According to DFT-r2SCAN, the Se_N substitutional at an N dangling-bond site with two Si and one Ga neighbour, near a Si₃N₄/polar-face Al₀.₂₅Ga₀.₇₅N interface (d = 1.3 Å into a-Si₃N₄ from the metal-polar (0001) Al₀.₂₅Ga₀.₇₅N interface (#1)) (remark: one site in one model; shallow levels aren't counted; the defect moves or rebonds away from this site) has a stable charge with the Fermi level at the VBM of Al0.25Ga0.75N of 2 e and a stable charge with the Fermi level at the CBM of Al0.25Ga0.75N of 0.00 e.